Simulation summary

[r2SCAN shifted to the HSE06 gap] trigonal Sn2SrBa3O6 (P-3m1): direct optical absorption onset E_onset at 1 μm⁻¹ = 3.07 eV, calculated absorption threshold measured from the band-gap energy = 0.37 eV, direct optical absorption onset E_onset at 10 μm⁻¹ = 3.18 eV, direct optical absorption coefficient α at λ = 589 nm = 0.00 per μm, maximum theoretical PV efficiency for a 0.5-micrometer-thick absorber (direct absorption only) = 3.2 %
[r2SCAN+rVV10 shifted to the HSE06 gap] C13H15N3O2S (P-1): direct optical absorption onset E_onset at 1 μm⁻¹ = 5.29 eV, calculated absorption threshold measured from the band-gap energy = 0.04 eV, direct optical absorption onset E_onset at 10 μm⁻¹ = 5.30 eV, direct optical absorption coefficient α at λ = 589 nm = 0.00 per μm, maximum theoretical PV efficiency for a 0.5-micrometer-thick absorber (direct absorption only) = 0.0 %
[r2SCAN+rVV10 shifted to the HSE06 gap] CsSrSmBr6 (P-31c) (remark: 4f levels left out): direct optical absorption onset E_onset at 1 μm⁻¹ = 5.81 eV, calculated absorption threshold measured from the band-gap energy = 0.02 eV, direct optical absorption onset E_onset at 10 μm⁻¹ = 5.85 eV, direct optical absorption coefficient α at λ = 589 nm = 0.00 per μm, maximum theoretical PV efficiency for a 0.5-micrometer-thick absorber (direct absorption only) = 0.0 %
[r2SCAN+U shifted to the HSE06 gap] orthorhombic AlScNiO4 (Imma): direct optical absorption onset E_onset at 1 μm⁻¹ = 5.43 eV, calculated absorption threshold measured from the band-gap energy = 0.54 eV, direct optical absorption onset E_onset at 10 μm⁻¹ = 5.71 eV, direct optical absorption coefficient α at λ = 589 nm = 0.00 per μm, maximum theoretical PV efficiency for a 0.5-micrometer-thick absorber (direct absorption only) = 0.0 %
[r2SCAN+rVV10 shifted to the HSE06 gap] OsO3F2 (P21/c): direct optical absorption onset E_onset at 1 μm⁻¹ = 3.91 eV, calculated absorption threshold measured from the band-gap energy = 0.13 eV, direct optical absorption onset E_onset at 10 μm⁻¹ = 4.13 eV, direct optical absorption coefficient α at λ = 589 nm = 0.00 per μm, maximum theoretical PV efficiency for a 0.5-micrometer-thick absorber (direct absorption only) = 0.1 %
[r2SCAN shifted to the HSE06 gap] orthorhombic Al4CaSrO8 (Imm2): direct optical absorption onset E_onset at 1 μm⁻¹ = 6.58 eV, calculated absorption threshold measured from the band-gap energy = 0.54 eV, direct optical absorption onset E_onset at 10 μm⁻¹ = 7.25 eV, direct optical absorption coefficient α at λ = 589 nm = 0.00 per μm, maximum theoretical PV efficiency for a 0.5-micrometer-thick absorber (direct absorption only) = 0.0 %
[r2SCAN+rVV10 shifted to the HSE06 gap] tetragonal Zn3I2Cl4 (P-4m2): direct optical absorption onset E_onset at 1 μm⁻¹ = 3.79 eV, calculated absorption threshold measured from the band-gap energy = 1.01 eV, direct optical absorption onset E_onset at 10 μm⁻¹ = 5.09 eV, direct optical absorption coefficient α at λ = 589 nm = 0.00 per μm, maximum theoretical PV efficiency for a 0.5-micrometer-thick absorber (direct absorption only) = 1.7 %
[r2SCAN+rVV10 shifted to the HSE06 gap] monoclinic C4H5ClN2O4 (P21/c): direct optical absorption onset E_onset at 1 μm⁻¹ = 4.76 eV, calculated absorption threshold measured from the band-gap energy = 0.08 eV, direct optical absorption onset E_onset at 10 μm⁻¹ = 4.91 eV, direct optical absorption coefficient α at λ = 589 nm = 0.00 per μm, maximum theoretical PV efficiency for a 0.5-micrometer-thick absorber (direct absorption only) = 0.0 %
[r2SCAN shifted to the HSE06 gap] CuAu2F12 (C2/c): direct optical absorption onset E_onset at 1 μm⁻¹ = 3.20 eV, calculated absorption threshold measured from the band-gap energy = 0.02 eV, direct optical absorption onset E_onset at 10 μm⁻¹ = 4.07 eV, direct optical absorption coefficient α at λ = 589 nm = 0.00 per μm, maximum theoretical PV efficiency for a 0.5-micrometer-thick absorber (direct absorption only) = 1.6 %
[r2SCAN shifted to the HSE06 gap] trigonal WY2Ba3O9 (P-3m1): direct optical absorption onset E_onset at 1 μm⁻¹ = 4.21 eV, calculated absorption threshold measured from the band-gap energy = 0.33 eV, direct optical absorption onset E_onset at 10 μm⁻¹ = 4.68 eV, direct optical absorption coefficient α at λ = 589 nm = 0.00 per μm, maximum theoretical PV efficiency for a 0.5-micrometer-thick absorber (direct absorption only) = 0.0 %
[r2SCAN+U shifted to the HSE06 gap] monoclinic SrVAs2O8 (C2/m): direct optical absorption onset E_onset at 1 μm⁻¹ = 3.29 eV, calculated absorption threshold measured from the band-gap energy = 0.17 eV, direct optical absorption onset E_onset at 10 μm⁻¹ = 4.34 eV, direct optical absorption coefficient α at λ = 589 nm = 0.00 per μm, maximum theoretical PV efficiency for a 0.5-micrometer-thick absorber (direct absorption only) = 1.0 %
[r2SCAN shifted to the HSE06 gap] wadeite (ZrK2Si3O9): direct optical absorption onset E_onset at 1 μm⁻¹ = 6.95 eV, calculated absorption threshold measured from the band-gap energy = 0.27 eV, direct optical absorption onset E_onset at 10 μm⁻¹ = 7.10 eV, direct optical absorption coefficient α at λ = 589 nm = 0.00 per μm, maximum theoretical PV efficiency for a 0.5-micrometer-thick absorber (direct absorption only) = 0.0 %
[r2SCAN+rVV10 shifted to the HSE06 gap] KLaS2 (R-3m): direct optical absorption onset E_onset at 1 μm⁻¹ = 3.78 eV, calculated absorption threshold measured from the band-gap energy = 0.30 eV, direct optical absorption onset E_onset at 10 μm⁻¹ = 3.88 eV, direct optical absorption coefficient α at λ = 589 nm = 0.00 per μm, maximum theoretical PV efficiency for a 0.5-micrometer-thick absorber (direct absorption only) = 0.3 %
[r2SCAN+rVV10 shifted to the HSE06 gap] monoclinic SnBa5S6 (C2/m): direct optical absorption onset E_onset at 1 μm⁻¹ = 3.18 eV, calculated absorption threshold measured from the band-gap energy = 0.62 eV, direct optical absorption onset E_onset at 10 μm⁻¹ = 3.73 eV, direct optical absorption coefficient α at λ = 589 nm = 0.00 per μm, maximum theoretical PV efficiency for a 0.5-micrometer-thick absorber (direct absorption only) = 3.8 %
[r2SCAN shifted to the HSE06 gap] monoclinic TmDyNa2S4 (P2/m) (remark: 4f levels left out): direct optical absorption onset E_onset at 1 μm⁻¹ = 4.05 eV, calculated absorption threshold measured from the band-gap energy = 0.83 eV, direct optical absorption onset E_onset at 10 μm⁻¹ = 4.13 eV, direct optical absorption coefficient α at λ = 589 nm = 0.00 per μm, maximum theoretical PV efficiency for a 0.5-micrometer-thick absorber (direct absorption only) = 0.1 %
[r2SCAN+U shifted to the HSE06 gap] triclinic K2GeVF6 (P-1): direct optical absorption onset E_onset at 1 μm⁻¹ = 3.65 eV, calculated absorption threshold measured from the band-gap energy = 0.16 eV, direct optical absorption onset E_onset at 10 μm⁻¹ = 6.16 eV, direct optical absorption coefficient α at λ = 589 nm = 0.00 per μm, maximum theoretical PV efficiency for a 0.5-micrometer-thick absorber (direct absorption only) = 0.7 %